First-principles data

We ran r2SCAN on Y3ScMg4 (P4/mmm) and found that its average Bader volume of Y is 23.7 Å^3, its average Bader volume of Sc is 19.4 Å^3 and its average Bader volume of Mg is 30.7 Å^3.
We ran r2SCAN+rVV10 on CsSrVS4 (P21/m) and found that its average Bader volume of Cs is 37.9 Å^3, its average Bader volume of Sr is 18.9 Å^3, its average Bader volume of V is 9.4 Å^3 and its average Bader volume of S is 33.2 Å^3.
We ran r2SCAN on Cu2IrO6 (Pnnm) and found that its average Bader volume of Cu is 7.9 Å^3, its average Bader volume of Ir is 10.6 Å^3 and its average Bader volume of O is 11.2 Å^3.
We ran r2SCAN on orthorhombic Y6Zn5Sn (Cmmm, No. 65) and found that its average Bader volume of Y is 17.7 Å^3, its average Bader volume of Zn is 27.4 Å^3 and its average Bader volume of Sn is 36.9 Å^3.
When triclinic AgBi3O2(PO4)2 (P1, No. 1) is calculated with r2SCAN, the average Bader volume of Ag is 19.6 Å^3, the average Bader volume of Bi is 18.1 Å^3, the average Bader volume of P is 2.8 Å^3 and the average Bader volume of O is 14.6 Å^3.
We ran r2SCAN on triclinic Ba2GaHP4O14 (P-1, No. 2) and found that its average Bader volume of Ba is 24.4 Å^3, its average Bader volume of Ga is 6.7 Å^3, its average Bader volume of H is 1.1 Å^3, its average Bader volume of P is 2.8 Å^3 and its average Bader volume of O is 15.0 Å^3.
We ran r2SCAN on orthorhombic K2BeF4 (potassium tetrafluoroberyllate) (Pnma, No. 62) and found that its average Bader volume of K is 18.4 Å^3, its average Bader volume of Be is 1.3 Å^3 and its average Bader volume of F is 15.6 Å^3.
We ran r2SCAN on tetragonal RuRhAl2 (P4/mmm, No. 123) and found that its average Bader volume of Ru is 21.8 Å^3, its average Bader volume of Rh is 21.2 Å^3 and its average Bader volume of Al is 4.9 Å^3.